Computed values

When triclinic CrLi3S6U2 (space group P-1) is calculated with r²SCAN, the energy above hull is 60 meV/atom, the cohesive energy is 4.63 eV/atom, the density is 5.14 g/cm³ and the formation energy with spin-orbit coupling is -1.555 eV/atom.
When triclinic Cl8CrH2Tl (space group P-1) is calculated with r2SCAN+U+rVV10, the field gradient Vzz (H) is 0.70 ×10²¹ V/m², the field gradient's asymmetry (H) is 0.25, the quadrupole coupling size (H) is 0.048 MHz and the highest NQR line (H) is 0.039 MHz.